Formula & System & Functional & Remark & Cell length a [Å] & Lattice constant c [Å] \\
\hline
layered hexagonal Al₀.₈₃Sc₀.₁₇N doped with 16.7 cat% Gd, held flat & stress-free, Al₃₂Sc₈Gd₈N₄₈ SQS supercell, one configuration & LDA & not checked against measurements & 3.458 & 4.398 \\
wurtzite-structure GaN containing 8.33 at.% zinc and 8.33 at.% hafnium relative to total cations & stress-free, Ga₄₀Zn₄Hf₄N₄₈ SQS supercell, one configuration & HSE06 & not checked against measurements & 3.230 & 5.196 \\